First-principles data

crystal; symmetry; case; theory; remark; result
Ga2O3; C2/m; β-gallia-type structure, axes b < c < a, β = 104°, in tension along [001], other stresses relaxed; PBEsol; -; "true tensile stress σ at ε = 7.5% 11.9 GPa; true tensile stress σ at ε = 7.8% 11.6 GPa; true tensile stress σ at ε = 8.1% 10.6 GPa; true tensile stress σ at ε = 8.8% 8.58 GPa; true tensile stress σ at ε = 10% 7.18 GPa"
monoclinic HfO2; #14; hydrogen-nitrogen pair (H_{i}–N_{i}), overall spin moment 1 μB when the defect charge is -1, 0 μB when it is -2, metastable arrangement when it is -2; DD-r2SCAN; "one charge is never the lowest (negative U); the same atoms are lower as another defect; such values missed their lab check"; "vertical emission energy for radiative electron capture at charge state -1 1.47 eV; vertical optical ionization energy, electron to the conduction band, initial charge state -2 4.86 eV"
gas-phase reaction SiF3(NEtMe) → SiHF3 + MeN=CHMe; -; -; transition-state theory on ωB97M-V//PBE0-D3(BJ); not checked against measurements; "log10(k∞/s⁻¹) at 200 °C -19.5; log10(k∞/s⁻¹) at 300 °C -13.8; log10(k∞/s⁻¹) at 400 °C -9.7"
the reaction Al(C2H5)2(Cp)* → Al(C2H5)(Cp)* + C2H5* on Al/Sc-terminated Al3Sc(111); -; -; optB88-vdW//rev-vdW-DF2; the same calculation in rev-vdW-DF2 missed its lab check; "transition-state energy relative to the adsorbed reactant 0.35 eV; transition-state energy referenced to the vapor-phase reactant -1.18 eV"
an O vacancy holding one H in amorphous In-Ga oxide (In:Ga = 1:2); -; mean over 4 sites with 2 In + 1 Ga around the site, Fermi level at the conduction band minimum, against ½O2 and ½H2; HSE06; "a learned potential made the glass; not checked against measurements; some of its traps are shallow in r2SCAN, and may ionise in a larger cell"; energy of formation for charge state -1 4.06 eV
amorphous ternary oxide containing indium and gallium in a mole ratio of 1 to 1; -; "In atom (with a share of the trapped electrons; neighbours O at 2.15, 2.24, 2.24, 2.30 and 2.44 Å; nearest metal Ga at 2.68 Å; 2.86 Å from the defect) at interstitial H (charge -1; as a hydroxyl; nearest metals Ga at 2.4 Å, Ga at 2.5 Å, Ga at 2.5 Å, Ga at 2.8 Å and In at 2.9 Å)"; HSE06 ΔSCF on r2SCAN geometries; "not checked against measurements; a learned potential made the glass; it may ionize in a larger cell; metals trap two of the electrons, and in HSE06 such forms are almost never as stable as charge +1; includes a lasting rearrangement of the glass; without the cell's charged background, about 0.2 eV higher per unit of positive charge"; In 3d core-level shift (CLS) from the mean In binding energy in the pristine film -0.82 eV
CH3CH(CH3)O adsorbed on Rh(111); -; -; rev-vdW-DF2; -; "net QTAIM charge on the adsorbate -0.39 e; adsorbate-induced work function change, one adsorbate per 1.01 nm² -0.79 eV; highest harmonic vibrational frequency of the adsorbate 3016 cm-1"
gaseous RhCp(CO)2; -; name: dicarbonyl(cyclopentadienyl)rhodium; binary-encounter-Bethe (BEB) theory on Hartree-Fock orbitals with an ωB97M-V threshold; "not checked against measurements; Hartree-Fock's electronic state may differ from DFT's"; "peak total electron-impact ionisation cross-section 20.3 Å²; electron energy at the peak of the ionisation cross section 83 eV"
MoBr on B-precovered Mo(110) (23.2 B/nm²); -; slab cell with a surface area of 1.12 nm²; RPBE//rev-vdW-DF2; the same calculation in rev-vdW-DF2 missed its lab check on clean surfaces; energy of formation from Mo(s), HBr(g) and H2(g) -3.07 eV
BaF2; #225; cleavage along the (111) plane, C1 (fluorite) structure, split across an interplanar gap of 1.79 Å, exposing fluorine on each side; r2SCAN; not checked against measurements; "relaxed cleavage energy (sum over both faces, 1×1 cell) 0.692 J m-2; rigid W_sep (both faces together, unrelaxed) 0.719 J m-2; ideal cleavage strength (rigid separation) 6.04 GPa; crack opening at the maximum of the traction–separation curve 0.45 Å; rigid decohesion energy per bond crossing the cleavage plane 0.15 eV"
4H-SiC; -; chlorine-oxygen pair (Cl_{C}–O_{i}), 4H polytype, charge 0, spin 1/2, on the quasi-cubic site of C, about Cs symmetry, nucleus: Cl with 2 Si at 2.10 to 2.21 Å and 1 O at 2.29 Å, part of the defect, 2.21 Å from the atom with the most spin; PBEsol on HSE06 geometries; -; "eQV_zz/h for ³⁵Cl -28.0 MHz; N↑ − N↓ in the atom's Voronoi cell 0.020 electrons"
amorphous InGaZnO4; -; "O atom (bonded to 1 In and 2 Ga; 3.46 Å from the defect) at an O vacancy holding one H (charge -1; as H on metal; the missing O was bonded to 2 In and 1 Ga; nearest metals Ga at 2.1 Å, Ga at 2.3 Å, In at 2.6 Å, In at 2.8 Å and In at 3.5 Å)"; r2SCAN; "such values missed their lab check; a learned potential made the glass; it may ionize in a larger cell; metals trap two of the electrons, and in HSE06 such forms are almost never as stable as charge +1"; "¹⁷O NMR quadrupolar coupling parameter C_Q 4.61 MHz; EFG asymmetry parameter η 0.40"